Within LDA, FeO in P63/mmc, #194 (spin spiral, turn angle 120°) is found to have a calculated E_gap of 0.0 eV.

Within HSE06+D3, C11H24Cl6Tl2Te2 in P-1, #2 is found to have a calculated E_gap of 3.6 eV.

LuFeNO in P4/mmm (spins up-up-down-down) was studied in HSE06 (remark: doubtful: the cells may be in different spin or electronic states, so their differences needn't come from the stated change), where its calculated E_gap equals 0.3 eV.

Within AM05, V2AlC MAX phase in P63/mmc, #194 ((10-10) in-plane biaxial strain of +2.25%) is found to have a calculated E_gap of 0.0 eV. In experiments on unstrained V2AlC (MAX phase, P63/mmc), the band gap is 0 eV (a metal, no gap).

Within HSE06, Cd2Ge3O8 in C2/m, #12 (uniaxial ε_[100] = +2.4%, ε_⊥ = 0) is found to have a calculated E_gap of 3.3 eV.

C2N2O6S2 in C2/c, #15 (at p = 3 GPa) was studied in HISS, where its calculated E_gap equals 6.0 eV.

CdWN2 in P63/mmc, #194 was studied in HSE06, where its calculated E_gap equals 0.0 eV.

YGaH6 in Fm-3m was studied in HSE06, where its calculated E_gap equals 2.9 eV.

Within HSE06+D3(BJ), C8H32N4O16P4 in I-4 (at 4 GPa) is found to have a calculated E_gap of 7.7 eV.

Within evGW@r²SCAN, C10H12N2 in Cc, #9 (at p = 0.5 GPa) is found to have a calculated E_gap of 5.6 eV.

AgC4N3 in Ima2, #46 (at p = 6 GPa) was studied in DSH, where its calculated E_gap equals 5.1 eV.

Within HSEsol, ordered Cs0.5K0.5CuC2 in P4/mmm, #123 is found to have a calculated E_gap of 3.0 eV.